Calculated properties

Within optB88-vdW//rev-vdW-DF2, an adlayer of chd on Rh(100) (1.82 nm² cell, chd: 1,3-cyclohexadiene) (remark: not checked against measurements; a forced packing, past saturation) is found to have a mean adsorption energy per adsorbate (negative if bound) (3.3 per nm²) of -1.59 eV.